DFT results

Calculations on the (11-20) facet of magnesium beryllium phosphide (MgBe2P2) in No. 164 (film 12.7 angstroms in thickness) with GW (G0W0 from PBEsol) yield a calculated band gap of 1.57 eV.
Calculations on the (001) facet of rubidium titanium selenide (RbTiSe2) in No. 15 (film 8.3 angstroms in thickness) with DFT-HSE06 yield a mean distance to the nearest neighbour of 2.688 Å, a distance between the film's outermost nuclei of 6.902 Å and a shortest distance between two atoms of 2.296 Å.
With DFT-HSE06, we obtain for In substituting for Ni in BaNiO2 in Cmcm (1 in 8) (remark: doubtful) a calculated widest gap near the Fermi level of 1.526 eV.
Calculations on the neutral v_Mo defect (next to 6 N) in Ta2Mo2CN3 in No. 156 (cell size N_atoms = 32) with DFT-r2SCAN yield a mean outward shift of the defect site's first shell of neighbours of 0.021 Å and a largest shift of a host atom of 0.158 Å.
With HSE12, we obtain for the Co_Al defect in Nb4AlC3 MAX phase (16.7% Co doping) a density of states within about 0.4 eV of the Fermi level of 0.208 states/eV per atom, a spin polarisation near the Fermi level of -8.17 %, a net spin moment of the cell of 2.897 μB and a largest spin moment on one atom of 2.639 μB.
With DFT-r2SCAN, we obtain for Sc4CNO2(100) surface in No. 139 (film 6.7 angstroms in thickness) a surface energy of 1.27 J/m².
With DFT-HSE06, we obtain for Sr8BiSb2AsBr4 in No. 6 a mean distance from As to its 6 nearest neighbours of 3.109 Å and a mean distance from Bi to its 6 nearest neighbours of 3.260 Å.
When GaN (2H, P63mc) is measured, the band gap is 3.39 eV (direct). With DFT (LDA), we obtain for rock-salt GaN in No. 225 a calculated widest gap near the Fermi level of 0.325 eV and a calculated gap between filled and empty levels of 0.325 eV.